DFT results

At the ωB97M-V/C-PCM//B3LYP-D4 level, the reaction in which HO2⁻ in water oxidizes the silicon–silicon bond of the Si model cluster SiF3-SiH3 (3 further explicit waters, etchant at 1 mol/L, multistep oxidation) (remark: this method missed its lab check; in ωB97M-V/SMD it lies below a neighboring minimum, so is no barrier from that side) shows a TS2 free energy vs. free reactants (2 H transfers, 25 °C) of 5.5 kJ/mol and a TS4 Gibbs energy ΔG referenced to the separate reactants at 25 °C (Si–O bond rupture) of -45.1 kJ/mol.
According to PBE0-D3(BJ)/SMD//B3LYP-D4, rupture of the Ge–Si bond of GeH2(SiH3)-SiH3 (a molecular model of SiGe) by F⁻-assisted water attack in aqueous medium (3 further explicit waters, etchant at 1 mol/L, direct path with no adduct) (remark: this method missed its lab check; in ωB97M-V/SMD it lies below a neighboring minimum, so is no barrier from that side) has a TS2 free energy vs. free reactants (2 H transfers, 25 °C) of 157.7 kJ/mol.
According to LC-ωPBE-D3(BJ)/SMD//B3LYP-D4, the hydrolytic cleavage of the Si-Si bond of SiH2F-SiH3 in liquid water (cluster model for Si) (3 further explicit waters, in pure water, associative path) (remark: this method missed its lab check; the vibrations don't confirm a saddle) has a free energy of the Si–Si cleavage transition state TS2 at 25 °C relative to the reactants at infinite separation of 104.5 kJ/mol.
According to PBE0-D3(BJ)/SMD//B3LYP-D4, SiF3–OSi(OH)3 + H2O (aqueous Si–O cleavage assisted by HF, SiO2 cluster model) (3 further explicit waters, etchant at 1 mol/L, associative path) (remark: this method missed its lab check; in ωB97M-V/SMD it lies below a neighboring minimum, so is no barrier from that side) has a TS2 free energy vs. free reactants (2 H transfers, 25 °C) of 12.9 kJ/mol and a ΔG(separated reactants → H-transfer TS3) at 25 °C of 30.3 kJ/mol.
At the ωB97M-V/C-PCM//B3LYP-D4 level, Si–N bond cleavage by H2O, aided by H2PO4⁻(aq), in the Si(NH2)3-N(SiH3)2 cluster model of silicon nitride (3 further explicit waters, etchant at 1 mol/L, associative path) (remark: this method missed its lab check; in ωB97M-V/SMD it lies below a neighboring minimum, so is no barrier from that side) shows a ΔG(separated reactants → TS2) at 25 °C (H transfer) of 24.1 kJ/mol.
At the ωB97M-V/SMD//B3LYP-D4 level, the wet-etch step in which HCl in water breaks the Ta-O bond of the Ta2O5 cluster model TaO(OH)2-OTaO(OH)2 (3 further explicit waters, etchant at 1 mol/L, its parts already together, a path on which the metal first binds the new group) (remark: this method missed its lab check; no saddle was found, so a constrained structure stands in for it; includes the metal's uptake of water; the metal may hold too few waters; forms with a further bridge, which can be much lower, were left out) shows a Gibbs free energy of TS2 (Ta–O bond cleavage) relative to the separated reactants at 25 °C of -56.0 kJ/mol.
According to ωB97M-V/SMD//B3LYP-D4, the wet-etch step in which HF in water breaks the Sn-O bond of the SnO2 cluster model Sn(OH)2F-OSn(OH)3 (3 further explicit waters, etchant at 1 mol/L, a path on which the metal first binds the new group) (remark: this method missed its lab check; no saddle was found, so a constrained structure stands in for it; includes the metal's uptake of water; the metal may hold too few waters; forms with a further bridge, which can be much lower, were left out) has a Gibbs free energy of TS2 (Sn–O bond cleavage) relative to the separated reactants at 25 °C of -57.5 kJ/mol.
According to ωB97M-V/C-PCM//B3LYP-D4, the GeH(SiH3)F-H + H2O2 reaction (aqueous Ge-H oxidation, cluster model of SiGe) (3 further explicit waters, etchant at 1 mol/L, multistep oxidation) (remark: this method missed its lab check; probably too high, as this functional overestimates saddles with a long O-O bond) has a ΔG(isolated reactants → TS2) at 25 °C (H-O forms while Ge-H and O-O break in TS2) of 141.8 kJ/mol.